Computed values

crystal, system, theory, remark, result
"Si(111), with one H on each top Si atom", "etch step (*Si)GeH2(OH) + H2O(g) → *SiH + GeH2(OH)2(g) (H2O breaking the last Ge-Si back bond), 1.15 nm² cell", transition-state theory on HSE06-D3(BJ)//r²SCAN+rVV10 with a ωB97M-V cluster correction, r2SCAN+rVV10 missed its lab check on barriers; the reference surface relaxed to a lower form, "base-10 logarithm of the reaction rate in s⁻¹ per unoccupied site, starting from the gaseous reactant at 1 Torr and 25 °C -23.9; base-10 logarithm of the reaction rate in s⁻¹ per unoccupied site, starting from the gaseous reactant at 1 Torr and 250 °C -12.7; base-10 logarithm of the reaction rate in s⁻¹ per unoccupied site, starting from the gaseous reactant at 1 Torr and 600 °C -6.6; common logarithm of the rate coefficient in s⁻¹ for crossing the barrier from the adsorbed state at 25 °C -19.3; common logarithm of the rate coefficient in s⁻¹ for crossing the barrier from the adsorbed state at 250 °C -6.2; common logarithm of the rate coefficient in s⁻¹ for crossing the barrier from the adsorbed state at 600 °C 0.8"
otherwise H-covered Si(001) with a (2×1) reconstruction, "reaction PH3(g) → PH2* + H* (dissociative adsorption; PH2 goes to the Si atom and H to the Ge atom) at the two atoms of one dimer (bare Si and bare Ge), 2.36 nm² simulation cell", transition-state theory on ωB97M-V//r²SCAN+rVV10 with a CCSD(T) cluster correction, r2SCAN+rVV10 missed its lab check on barriers, "log₁₀ of the rate of crossing the barrier from the gas, per free site, in s⁻¹, at p = 1 Torr and T = 400 °C 3.8; log₁₀ of the rate of crossing the barrier from the gas, per free site, in s⁻¹, at p = 1 Torr and T = 600 °C 3.5; log₁₀ of the rate of crossing the barrier from the gas, per free site, in s⁻¹, at p = 1 Torr and T = 800 °C 3.3; log₁₀ of the rate of crossing the barrier from the gas, per free site, in s⁻¹, at p = 1 Torr and T = 1000 °C 3.3; log10 of the rate coefficient in s⁻¹ for crossing the barrier out of the adsorbed state at 400 °C 6.5; log10 of the rate coefficient in s⁻¹ for crossing the barrier out of the adsorbed state at 600 °C 7.9"